At the HSE level, a (101) slab of Al5 Co1 Ir4 (P4/mmm) (t_film = 11.6 Å) shows a density of states N(E) averaged over approximately E_F ± 0.2 eV of 0.228 states/eV per atom, a spin polarization ratio near the Fermi energy of 1.66 % and a largest local spin magnetic moment μ_spin of 1.217 Bohr magnetons.

At the r²SCAN level, a (11-20) slab of Al1 Cu1 W1 (P3_112) (t_film = 8.8 Å) shows a density of states N(E) averaged over approximately E_F ± 0.2 eV of 0.699 states/eV per atom.

According to r²SCAN, a (101) slab of As4 Ca1 Cu8 (I4/m) (t_film = 10.7 Å) has a density of states N(E) averaged over approximately E_F ± 0.2 eV of 0.393 states/eV per atom.

According to rev-vdW-DF2+SOC, Cr1 P1 Pd1 (P-62m) has a density of states N(E) averaged over approximately E_F ± 0.2 eV of 0.397 states/eV per atom, a largest local spin magnetic moment μ_spin of 3.000 Bohr magnetons and a maximum on-site orbital magnetic moment (absolute value) of 0.018 Bohr magnetons.

At the GGA-PBEsol level, GdAu2Si2 (I4/mmm) shows a density of states N(E) averaged over approximately E_F ± 0.2 eV of 0.337 states/eV per atom, a spin polarization ratio near the Fermi energy of -24.60 % and a largest local spin magnetic moment μ_spin of 6.949 Bohr magnetons.

At the v2-sregTM level, a (10-10) slab of La3 Ni1 Sn1 (P6_3/mmc) (t_film = 19.2 Å) shows a density of states N(E) averaged over approximately E_F ± 0.2 eV of 1.103 states/eV per atom.

At the HSEsol level, a (10-11) slab of Co6 Nb1 Ta6 (R-3m) (t_film = 12.6 Å) shows a density of states N(E) averaged over approximately E_F ± 0.2 eV of 0.711 states/eV per atom.

According to DFT-LDA, a (010) slab of Ga2 La3 Ni4 (C2/m) (t_film = 4.2 Å) has a density of states N(E) averaged over approximately E_F ± 0.2 eV of 0.791 states/eV per atom.